{"formula": "rhombohedral rubidium hydrosulfide", "sg": "R3m, no. 160", "case": "(11-20) slab, slab thickness = 12.9 Å", "xc": "DFT-PBEsol", "remark": "doubtful: this method may have relaxed the cell to another structure than the given one", "IP [eV]": 4.66}
{"formula": "monoclinic Ge3 Se8 Sn1", "sg": "C2, no. 5", "xc": "BEEF-vdW", "V/N [Å^3/atom]": 31.2}
{"formula": "monoclinic Cd1 Cs2 F6 K1", "sg": "C2/m, no. 12", "xc": "DFT-r2SCAN", "density of states within about 0.4 eV of the Fermi energy [states/eV per atom]": 0.542}
{"formula": "Sn2AsTe", "sg": "P-3m1", "case": "neutral Sn-on-As antisite (site 1 of 2), 36-atom cell, from the pure elements", "xc": "optB88-vdW", "remark": "doubtful: it includes the strain energy of another functional's geometry", "defect formation energy [eV]": 0.29}
{"formula": "tetragonal B1 Ca1 Co2 P1", "sg": "I4mm, no. 107", "case": "(100) slab, slab thickness = 7.2 Å", "xc": "DFT-PBEsol", "density of states within about 0.2 eV of the Fermi energy [states/eV per atom]": 0.536}
{"formula": "rhombohedral Cd1 Mg3 O7 Zn3", "sg": "R3m, no. 160", "case": "neutral zinc vacancy (site 3 of 3), 42-atom supercell, referenced to the pure elements", "xc": "DFT (LDA)", "remark": "doubtful: it includes the strain energy of another functional's geometry", "defect formation energy [eV]": 5.76}
{"formula": "monoclinic Br2 Po2 Th1", "sg": "C2/m, no. 12", "case": "(001) slab, slab thickness = 13.5 Å", "xc": "DFT-PBEsol", "electron affinity χ [eV]": 4.85}
{"formula": "RuFeSi", "sg": "Cmcm", "case": "(100) surface, 3.8 Å film", "xc": "DFT-HSE06", "near-E_F spin polarization [%]": -33.23, "max. atomic spin moment m_s [Bohr magnetons]": 3.271}